Computed values

When triclinic Ge2SeS in P-1, #2 is calculated with r2SCAN+rVV10, the incompressibility is 29 GPa.
When BiSeCl in Pnma is calculated with r2SCAN+rVV10, the incompressibility is 27 GPa.